Formula & Symmetry & Functional & σ_abs/V for a small spherical nanoparticle in water at λ = 400–700 nm [μm²/μm³] & σ_abs/V for a small spherical nanoparticle in water at λ = 700–1350 nm [μm²/μm³] \\
\hline
orthorhombic VNiP2 (vanadium nickel phosphide) & Pnma, no. 62 & r2SCAN & 11 & 4.8 \\
tetragonal tantalum(IV) oxide (TaO2) & I41/amd, no. 141 & r2SCAN & 49 & 1.8 \\
tetragonal Zr-Hg-In compound ZrHg2In & P4/mmm, no. 123 & r2SCAN & 13 & 3.9 \\
cubic Pt-Au compound Pt3Au & Pm-3m, no. 221 & r2SCAN & 15 & 2.6 \\
orthorhombic La2Pt3Si5 (lanthanum platinum silicide) & Ibam, no. 72 & r2SCAN & 13 & 6.1 \\
orthorhombic Ti-Ru-Al compound TiRuAl & Cmcm, no. 63 & r2SCAN & 9.8 & 4.1 \\
tetragonal VWN (vanadium tungsten nitride) & P4/nmm, no. 129 & r2SCAN & 10 & 5.0 \\
tetragonal Y-Co-In compound Y3Co2In & P4/mmm, no. 123 & r2SCAN & 12 & 6.6 \\
tetragonal Zr-Ti-Ni compound ZrTi3Ni12 & P4/mmm, no. 123 & r2SCAN & 7.2 & 1.6 \\
tetragonal Ni-Pt-Cu compound Ni2Pt3Cu & P4/mmm, no. 123 & r2SCAN & 15 & 3.2 \\
NaYCu2P2 & P-3m1 & r2SCAN & 13 & 1.6 \\
triclinic BaN4 (barium nitride) & P-1, no. 2 & r2SCAN & 55 & 19 \\
orthorhombic Hf-Zr compound HfZr2 & Cmcm, no. 63 & r2SCAN & 11 & 3.8 \\
LaNi4Sb2 & P42/mnm & r2SCAN & 19 & 6.7 \\
PdAgAu6 & Amm2 & r2SCAN & 25 & 4.2 \\
rhombohedral Sr2Pd6BP & R-3m, no. 166 & r2SCAN & 22 & 9.5 \\
tetragonal Sc-Ir-Al compound Sc2IrAl8 & P4/mmm, no. 123 & r2SCAN & 12 & 4.9 \\
Sr2Ni2In & C2/c & r2SCAN & 23 & 5.4 \\
orthorhombic Cr2CoB2 (chromium cobalt boride) & Cmmm, no. 65 & r2SCAN & 11 & 4.4 \\
orthorhombic TaNiB3 (tantalum nickel boride) & Cmcm, no. 63 & r2SCAN & 13 & 4.8 \\
cubic Ca-Pd-Ag-In compound CaPdAgIn & F-43m, no. 216 & r2SCAN & 41 & 3.0 \\
monoclinic Ni3IrSb8 (nickel iridium antimonide) & P2/m, no. 10 & r2SCAN & 9.7 & 4.1 \\
tetragonal Hf5N4 (hafnium nitride) & I4/m, no. 87 & r2SCAN & 19 & 4.6 \\
ScZrPdAu & F-43m & r2SCAN & 27 & 7.0 \\